{"compound": "Mg6SnZnSe8", "space_group": "C2/m", "method": "DFT (PBE)", "remark": "doubtful: the gap is so narrow that the bands may be inverted", "me* [m₀]": 0.28}
{"compound": "GeC", "space_group": "P63/mmc", "method": "rev-vdW-DF2", "me* [m₀]": 0.10}
{"compound": "BaCaHfZrO6", "space_group": "I-4", "system": "+1% biaxial strain in (100), no Poisson relaxation", "method": "r2SCAN meta-GGA", "me* [m₀]": 1.17}
{"compound": "Sc2InN3", "space_group": "Immm", "method": "DFT (PBE)", "me* [m₀]": 0.42}